First-principles data

Formula  Case  Theory  Remark  Core-level Pt 4f7/2 binding energy (from the Fermi level, calibrated to one measured line) [eV]  Core-level Pt 4f7/2 binding-energy shift (relative to the substrate's own line) [eV]
clean Pt(111) surface  surface Pt atom (bonded to 2 H and 9 Pt; 0.1 Å above the adsorbate-free surface's top heavy atom) beside reacted SiH4 (split into SiH (on Pt) and 3 × H (on Pt)), surface coverage 0.94 nm⁻²  RPBE ΔSCF on r²SCAN+rVV10 geometries  its lab check passed, but had no case like this; other products may be lower  71.00  -0.07